{"compound": "Na2Pt(SeO3)2", "space_group": "C2/m", "method": "HSE06 hybrid DFT", "computed band gap [eV]": 3.47}
{"compound": "triclinic Mo4O15Pr2", "space_group": "P-1", "method": "r2SCAN shifted to the HSE06 gap", "refractive index at long wavelengths": 2.02, "electronic permittivity": 4.07, "refractive index at 589 nm": 2.07, "birefringence at long wavelengths": 0.058, "birefringence at 589 nm": 0.060, "Abbe number": 27}
{"compound": "monoclinic O6PbTi2", "space_group": "C2/m", "method": "r2SCAN meta-GGA", "distance to the next valence band [eV]": 0.07}
{"compound": "triclinic C13H9NO6", "space_group": "P-1", "method": "r2SCAN+rVV10", "volume [Å³/atom]": 9.5}